DFT results

- CH3O(ads) → HCHO(ads) + H(ads) on Si-terminated NbSi2(10-12): harmonic transition-state theory on rev-vdW-DF2 (remark: this method missed its lab check on barriers) decadic logarithm of the forward rate coefficient in s⁻¹ at 200 °C -2.7, decadic logarithm of the forward rate coefficient in s⁻¹ at 300 °C -0.1, decadic logarithm of the forward rate coefficient in s⁻¹ at 400 °C 1.7
- reaction Ir(acac)3* + O* → Ir(acac)2* + CH3C(O)2CHC(CH3)O* on Ir(111) precovered with 5.0 O per nm², 1.61 nm² cell, acac: acetylacetonate: harmonic transition-state theory on r²SCAN+rVV10//rev-vdW-DF2 (remark: the same calculation in rev-vdW-DF2 missed its lab check on clean surfaces' barriers; the barrier may be too low, as DFT didn't follow the whole path; the path may rise further; only an estimate, as no saddle converged; may be too fast, as any rise to the separated fragments isn't counted) log10 of the forward rate constant in s⁻¹ at 200 °C, per site at unit coverages -17.7, log10 of the forward rate constant in s⁻¹ at 300 °C, per site at unit coverages -12.3, log10 of the forward rate constant in s⁻¹ at 400 °C, per site at unit coverages -8.5
- CH2C* dissociation to CHC* + H* on the NiSi(111) surface exposing both Ni and Si: harmonic transition-state theory on rev-vdW-DF2 (remark: this method missed its lab check on barriers) decadic logarithm of the forward rate coefficient in s⁻¹ at 200 °C -1.6, decadic logarithm of the forward rate coefficient in s⁻¹ at 300 °C 1.1, decadic logarithm of the forward rate coefficient in s⁻¹ at 400 °C 3.0, log10 of the reverse rate constant in s⁻¹ at 300 °C, per site at unit coverages 4.6
- the reaction SiH3CH2CHCH2* → CH2CHCH2* + SiH3* on Si-terminated NiSi2(111): harmonic transition-state theory on rev-vdW-DF2 (remark: this method missed its lab check on barriers) decadic logarithm of the forward rate coefficient in s⁻¹ at 200 °C 1.7, decadic logarithm of the forward rate coefficient in s⁻¹ at 300 °C 3.7, decadic logarithm of the forward rate coefficient in s⁻¹ at 400 °C 5.1, log10 of the reverse rate constant in s⁻¹ at 300 °C, per site at unit coverages -0.1, log10 of the reactive sticking coefficient at 300 °C -5.7
- the reaction SiF2I2* → SiF2I* + I* on Ru/Si-terminated CsCl-type RuSi(110): harmonic transition-state theory on rev-vdW-DF2 (remark: this method missed its lab check on barriers; an adsorbed state has a lower form, perhaps behind a barrier; it probably has a faster way to split) decadic logarithm of the forward rate coefficient in s⁻¹ at 200 °C 11.5, decadic logarithm of the forward rate coefficient in s⁻¹ at 300 °C 11.9, decadic logarithm of the forward rate coefficient in s⁻¹ at 400 °C 12.1
- c-[C(CH2)CHCHCHCH]* + O* → c-[C(CH)CHCHCHCH]* + OH* on Rh(111): harmonic transition-state theory on RPBE//rev-vdW-DF2 log10 of the forward rate constant in s⁻¹ at 200 °C, per site at unit coverages -3.6, log10 of the forward rate constant in s⁻¹ at 300 °C, per site at unit coverages -0.7, log10 of the forward rate constant in s⁻¹ at 400 °C, per site at unit coverages 1.4, log10 of the reverse rate constant in s⁻¹ at 300 °C, per site at unit coverages 6.4
- the reaction Al(N(CH3)2)3* + NiCl2* → Al(N(CH3)2)3Cl* + NiCl* on Al/Ni-terminated NiAl(110): harmonic transition-state theory on optB88-vdW//rev-vdW-DF2 (remark: the same calculation in rev-vdW-DF2 missed its lab check on barriers; only an estimate, as no saddle converged) log10 of the forward rate constant in s⁻¹ at 200 °C, per site at unit coverages 2.3, log10 of the forward rate constant in s⁻¹ at 300 °C, per site at unit coverages 3.9, log10 of the forward rate constant in s⁻¹ at 400 °C, per site at unit coverages 5.0, log10 of the reverse rate constant in s⁻¹ at 300 °C, per site at unit coverages 7.7
- elementary step RuH(PF2)* + * → RuH* + PF2* on Ru(0001): harmonic transition-state theory on r²SCAN+rVV10//rev-vdW-DF2 (remark: the same calculation in rev-vdW-DF2 missed its lab check on barriers) decadic logarithm of the forward rate coefficient in s⁻¹ at 200 °C 10.3, decadic logarithm of the forward rate coefficient in s⁻¹ at 300 °C 10.7, decadic logarithm of the forward rate coefficient in s⁻¹ at 400 °C 11.0, log10 of the reverse rate constant in s⁻¹ at 300 °C, per site at unit coverages 11.5
- SiIN(CH3)2(ads) → SiN(CH3)2(ads) + I(ads) on Si-terminated Mo3Si(110): harmonic transition-state theory on optB88-vdW//rev-vdW-DF2 (remark: the same calculation in rev-vdW-DF2 missed its lab check on barriers) decadic logarithm of the forward rate coefficient in s⁻¹ at 200 °C 12.1, decadic logarithm of the forward rate coefficient in s⁻¹ at 300 °C 12.5, decadic logarithm of the forward rate coefficient in s⁻¹ at 400 °C 12.9, log10 of the reverse rate constant in s⁻¹ at 300 °C, per site at unit coverages 12.4
- BOC(CH3)(CHC(CH3)(O))_ad → acac_ad + B_ad on nickel (111), acac: acetylacetonate: harmonic transition-state theory on optB88-vdW//rev-vdW-DF2 (remark: the same calculation in rev-vdW-DF2 missed its lab check on barriers) decadic logarithm of the forward rate coefficient in s⁻¹ at 200 °C -5.1, decadic logarithm of the forward rate coefficient in s⁻¹ at 300 °C -1.8, decadic logarithm of the forward rate coefficient in s⁻¹ at 400 °C 0.4, log10 of the reverse rate constant in s⁻¹ at 300 °C, per site at unit coverages 7.8
- reaction SiBr3Cl* → SiBr2Cl* + Br* on Si-terminated ZrSi2(021) (axes c < a < b): harmonic transition-state theory on r²SCAN+rVV10//rev-vdW-DF2 (remark: the same calculation in rev-vdW-DF2 missed its lab check on barriers) decadic logarithm of the forward rate coefficient in s⁻¹ at 200 °C 9.8, decadic logarithm of the forward rate coefficient in s⁻¹ at 300 °C 10.3, decadic logarithm of the forward rate coefficient in s⁻¹ at 400 °C 10.7, log10 of the reverse rate constant in s⁻¹ at 300 °C, per site at unit coverages -7.1, log10 of the reactive sticking coefficient at 300 °C -2.8
- reaction MoCp(CO)2(NO)* + O* → Mo(CO)2(NO)* + cyclo[CH(O)CHCHCHCH]* on Mo(111): harmonic transition-state theory on rev-vdW-DF2 (remark: this method missed its lab check on barriers; only an estimate, as no saddle converged) log10 of the forward rate constant in s⁻¹ at 200 °C, per site at unit coverages -11.7, log10 of the forward rate constant in s⁻¹ at 300 °C, per site at unit coverages -7.6, log10 of the forward rate constant in s⁻¹ at 400 °C, per site at unit coverages -4.7, log10 of the reverse rate constant in s⁻¹ at 300 °C, per site at unit coverages 3.1